When the 8-cation-layer α-Al2O3(0001) slab (corundum, R-3c) in vacuum (indexed on a 4.8 × 4.8 × 13.0 Å cell, with 1 × (3 O replaced by 2 N) on each face per 20 Å² cell) is calculated with r²SCAN+rVV10 (remark: not checked against measurements; it may have no barrier to the lower form; only metastable), the surface stress along the cell's 4.75 Å edge (positive if tensile) is -9.41 N/m, the surface stress perpendicular to the cell's 4.75 Å edge (positive if tensile) is -7.18 N/m and the magnitude of the shear surface stress along the cell's 4.75 Å edge is 1.80 N/m.